hydroxylated monoclinic HfO2(-111), with 2.3 terminal OH and 2.3 bridging OH per nm², surface Hf atom (bonded to 6 O, and to N of the adsorbate; 1.8 Å below the adsorbate-free surface's top heavy atom; one of 2 alike) beside reacted Hf(NMe2)4 (split into C6H18HfN3 (on Hf and O) and C2H7N (with H from the slab, with no bond to the surface)), coverage 0.76 per nm² by r2SCAN on r2SCAN+rVV10 geometries (remark: other products may be lower) -> Bader atomic charge q(Hf) in the electronic ground state 2.64 e, Bader charge on core-ionised Hf, counting the hole's positive charge 2.76 e, range (max − min) of Hf 4f7/2 shifts over like atoms in the initial-state approximation 0.05 eV